Pm-3m VTc(100)/Pm-3m barium stannate (100) stack by r²SCAN+rVV10 → d_min (film–substrate) 2.00 angstrom, interface dipole 0.640 eV
Fm-3m aluminum(110)/Pn-3m SiC2N4(110) stack by r²SCAN+rVV10 → d_min (film–substrate) 1.96 angstrom, interface dipole -0.000986 eV
Im-3m cesium(111)/R-3m boron(10-11) stack by r²SCAN+rVV10 → d_min (film–substrate) 3.12 angstrom
P63/mmc nickel antimonide (0001)/P-3m1 lanthanum oxide (0001) stack by r²SCAN+rVV10 → d_min (film–substrate) 1.88 angstrom, interface dipole 1.75 eV
P21/m molybdenum ditelluride (001)/P63mc cadmium sulfide (10-10) stack by r²SCAN+rVV10 → d_min (film–substrate) 3.43 angstrom, interface dipole -0.492 eV
I4/mcm tribarium silicate (112)/Pn-3m cuprous oxide (110) stack by r²SCAN+rVV10 → d_min (film–substrate) 1.79 angstrom
I4/mmm indium(110)/P63/m lanthanum bromide (10-10) stack by r²SCAN+rVV10 → d_min (film–substrate) 3.42 angstrom, interface dipole -0.100 eV
Fm-3m tantalum nitride (100)/P4/nmm lithium hydroxide (001) stack by r²SCAN+rVV10 → d_min (film–substrate) 1.78 angstrom, interface dipole 2.23 eV
Fddd RuAl2(001) on F-43m GaP(100) by r²SCAN+rVV10 → d_min (film–substrate) 2.27 angstrom
P63/mmc cadmium(10-10)/F-43m beryllium telluride (110) stack by r²SCAN+rVV10 → d_min (film–substrate) 2.68 angstrom, interface dipole -0.207 eV
Fm-3m aluminum(100)/Cmc21 barium zinc fluoride (010) stack by r²SCAN+rVV10 → d_min (film–substrate) 2.02 angstrom, interface dipole 1.62 eV
Fm-3m silver(100)/R-3m copper aluminum oxide (01-12) stack by r²SCAN+rVV10 → d_min (film–substrate) 2.64 angstrom, interface dipole 0.522 eV